a-InGaZnO4 (cooling rate 3 K/ps), O atom (bonded to 1 In, 1 Ga and 1 Zn; 2.71 Å from the defect) at an O vacancy holding one H (charge +1; as H on metal; the missing O was bonded to 2 In, 1 Ga and 1 Zn; nearest metals Ga at 1.6 Å, Zn at 2.0 Å, In at 2.2 Å, In at 2.6 Å and Zn at 3.3 Å) | DFT (r2SCAN) (remark: such values missed their lab check; a learned potential made the glass) | ¹⁷O C_Q 5.14 MHz | quadrupolar asymmetry 0.82